Within DFT-r2SCAN, a neutral native Ta interstitial (Ta_i) in K3Ta2PbO9 in P-3m1 (supercell of 30 atoms) is found to have a largest shift of a host atom of 1.957 Å.